Calculated properties

Al substituting for Hf at the 180° domain wall on (100) in ferroelectric orthorhombic (Pca2_1) HfO2, with the tetragonal pattern kept and the polar layers in register, charge -1, defect at (0.5, 0, 0.5) of the non-polar parent's cell, one defect per 51 Å² of wall, wall moving with oxygen staying in its cation tetrahedron | HSE06 on r²SCAN+rVV10 geometries (remark: not checked against measurements; depends on the cell's width) | ΔE‡ for motion of the undefected domain wall, same area of wall 0.337 eV
polar orthorhombic (Pca21) HfO2 with Sr on 6.25% of the cation sites and compensating vacancies on 3.12% of the O sites, stress-free, one quasi-random Hf30Sr2O62 cell, uniform polarization reversal through the tetragonal structure | r²SCAN+rVV10 (remark: not checked against measurements; the tetragonal structure is distorted) | ferroelectric switching energy barrier 72.5 meV per formula unit | energy offset of the reversed-polarization state from the starting state, without dopant migration 71.2 meV per formula unit | spontaneous polarization P_s (half the switched charge along c) 41.0 μC/cm²
Si(100)-(2×1) surface with every surface dimer terminated by one H per atom, etch step (*Ge)2(*SiH)SiH + H(g) → (*Ge)2SiH2 + *SiH• (H• breaking the Si-Si dimer bond; Ge in place of two of the site's Si neighbours), 1.18 nm² cell | HSE06-D3(BJ)//r²SCAN+rVV10 (remark: not checked against measurements) | reaction energy from the separated reactants to the product -1.25 eV
monoclinic zirconium(IV) oxide (P21/c, monoclinic), Zr-site Ge, charge +1, spin 1/2, about C1 symmetry, nucleus: Ge with 6 O at 1.85 to 2.18 Å, part of the defect, 2.88 Å from the atom with the most spin | r²SCAN on HSE06 geometries | C_Q(⁷³Ge) -21.7 MHz | Voronoi spin population of the atom -0.003 electrons